Simulation summary

PBE0-D3(BJ)//ωB97X-D3(BJ) run on gas-phase ion-pair formation e⁻ + Si(tBu)Cl3 → SiCl3⁻ + tBu⁺ + e⁻ (remark: not checked against measurements) finished: thermodynamic threshold (T = 0 K) = 7.39 eV
B2GP-PLYP-D3(BJ)//ωB97X-D3(BJ) run on gas-phase dissociative electron attachment e⁻ + SiCl(NMe2)3 → Si(NMe2)3⁻ + Cl (remark: not checked against measurements) finished: thermodynamic threshold (T = 0 K) = 4.13 eV
ωB97M-V//ωB97X-D3(BJ) run on dissociative attachment of a free electron to RuF₃(NH₂) (gas phase, products RuF₂(NH₂)⁻ and F) (remark: not checked against measurements; a ground state's spin is unsure) finished: thermodynamic threshold (T = 0 K) = 1.32 eV
PBE0-D3(BJ)//ωB97X-D3(BJ) run on gas-phase dissociative ionization e⁻ + InMe(NHMe) → InMe⁺ + NHMe + 2 e⁻ (remark: not checked against measurements) finished: thermodynamic threshold (T = 0 K) = 8.57 eV